First-principles data

alpha-Zn3P2 (P42/nmc), +2% biaxial strain in the (100) plane, other dimensions held | GGA-PBEsol | average nearest-neighbour interatomic distance: 2.360 Å | minimum first-shell coordination distance d_min of Zn: 2.322 Å | distance from zinc to the furthest atom in its first coordination sphere: 2.612 Å
CaF2-type CoSi2, -2% biaxial strain in the (001) plane | GGA-PBEsol (remark: without LO-TO splitting) | highest phonon wavenumber at q = 0 (without LO–TO splitting): 367 1/cm
BaGaLiP2 (I-4m2, no. 119), +2% uniaxial strain along [001] | GW (G0W0@PBE) | calculated band gap: 1.13 eV
rock-salt NZr (Fm-3m, no. 225) | GGA-PBEsol | single-crystal elastic constant C44: 125.9 GPa | νH: 0.248 | polycrystalline longitudinal sound velocity: 8.115 km s⁻¹ | vt (polycrystal): 4.697 km s⁻¹ | θD from elastic constants: 682.0 K [lab value: C44 138 GPa (rock salt), Poisson's ratio 0.25, Debye temperature 515 K (calorimetric)]